r²SCAN+rVV10 run on Ge(OEt)4 adsorbed on α-cristobalite SiO2(101) with 4.9 single silanols per nm², coverage 0.61 per nm², intact finished: E_def(surface) = 0.32 eV, deformation energy of the adsorbate = 0.22 eV, interaction energy between the distorted adsorbate and distorted surface = -1.78 eV, nonlocal dispersion component of E_ads = -0.51 eV